compound  symmetry  case  theory  remark  result  experimental value
(301)-oriented SmReCo surface  Imma, orthorhombic  -  r2SCAN  -  specific surface energy 1.82 J m-2  -
Ca2GaAlO5  Ima2, orthorhombic  -  r2SCAN  -  hydrostatic piezoelectric coefficient d_h 0.8 pC/N; minimum principal piezoelectric strain coefficient for a field along the polar axis -4.8 pC/N; maximum shear-mode piezoelectric charge coefficient 8.7 pC/N; max. thickness-shear k² 3.7 %  -
PrBiHf2O7  Cc, monoclinic  temperature: 300  r2SCAN  -  mean κ_lat at 300 K with no phonon–isotope scattering (r2SCAN phonon BTE) 1.10 W m-1 K-1; four-phonon contribution to the total scattering rate of heat-carrying phonons at 300 K (BTE, r2SCAN) 18.7 %; thermal-conductivity-weighted median phonon mean free path at 300 K from r2SCAN BTE calculations 11.4 nm  -
InS (indium monosulfide)  Pnnm, orthorhombic  -  r2SCAN  -  enthalpy of formation -0.71 eV atom⁻¹  formation enthalpy -138 kJ/mol
CoGa4N5  P3m1, trigonal  -  r2SCAN  -  mean atomic volume 11.2 Å³/atom  -
orthorhombic yttrium fluoride  -  -  r2SCAN  -  lattice thermal conductivity along the a axis at 300 K from the Boltzmann transport equation with r2SCAN 4.98 W m-1 K-1; lattice thermal cond. κ_latt ∥ b (T = 300 K, r2SCAN, Boltzmann eq.) 4.96 W m-1 K-1; lattice thermal conductivity along the c axis at 300 K (BTE, r2SCAN) 3.17 W m-1 K-1; thermal-conductivity-weighted median phonon mean free path at 300 K from r2SCAN BTE calculations 11.6 nm; mean κ_lat at 300 K with no phonon–isotope scattering (r2SCAN phonon BTE) 4.37 W m-1 K-1; four-phonon contribution to the total scattering rate of heat-carrying phonons at 300 K (BTE, r2SCAN) 7.0 %  -
Na4Pd2O  Pmma, orthorhombic  -  phonons alone in r2SCAN, at 300 K  -  electron mean free path λ at 300 K (r2SCAN, with any SOC correction) 19.4 nm; phonon-limited electrical resistivity at 300 K (r2SCAN, including any spin-orbit correction) 13.92 micro-ohm cm  -
Hg2Ni3TeO8  P4332, cubic  temperature: 300  r2SCAN+U  -  Γ_4ph/Γ_total of heat-carrying phonons at 300 K (r2SCAN+U, BTE) 14.6 %; Λ_50 (r2SCAN+U phonon BTE, 300 K) 3.1 nm  -
(10-11)-oriented LiAgCo2O4 surface  P63/mmc, hexagonal  nonmagnetic calculation  r2SCAN+U  may be polar  specific surface energy 1.66 J m-2  -
SrCa2Pt2Zn2P4  P-3m1, trigonal  -  r2SCAN  -  enthalpy of formation -1.06 eV atom⁻¹  -
(012)-oriented Hf2Si3 surface  Pmmn, orthorhombic  -  r2SCAN+rVV10  -  specific surface energy 1.97 J m-2  -
K2MgGeO4  Pca21, orthorhombic  -  r2SCAN  -  shear elastic modulus 29 GPa; elastic modulus (E) 75 GPa  -
Ba3SiTe4Br2  Cmc21, orthorhombic  -  HSE06  -  calculated min. direct gap 2.51 eV; calculated band gap with SOC 2.29 eV  -
MgGaAlGeAs4  I-4, tetragonal  -  r2SCANh  -  calculated min. direct gap 1.91 eV; calculated band gap with SOC 1.83 eV; ρ 4.35 g/cm³; decomposition energy (negative if stable) 14 meV/atom  -
RbNi2P2  C2/m, monoclinic  -  r2SCAN  -  charge-current spin polarization P_j (majority spin positive) 0.00 %; ω_p,min over all directions 0.64 eV; largest principal value of the plasma frequency tensor 4.39 eV; product of bulk resistivity and electron mean free path 25.7 10⁻¹⁶ Ω m²; ρλ along the best axis 14.1 10⁻¹⁶ Ω m²; ρ_0λ along the worst transport axis 610.8 10⁻¹⁶ Ω m²  -
SiTe4  P-4  (001) surface  r2SCAN+rVV10  -  ionisation energy 4.98 eV  -